Simulation summary

[PBEsol] tetragonal (P42/nmc) ZrO2 with uncompensated vacancies on 1.56% of the O sites, clamped to the polar phase's (001) plane at 0% biaxial strain, in its own lowest orientation, Zr32O63 cell (remark: not checked against measurements): calculated band gap (counting any defect levels) = 1.28 eV
[rev-vdW-DF2] HI on the (0001) surface of ruthenium precovered with 6.9 chlorine atoms per nm², supercell area of 1.02 nm² (remark: this method missed its lab check on clean surfaces): E_ad (negative = bound) = -0.29 eV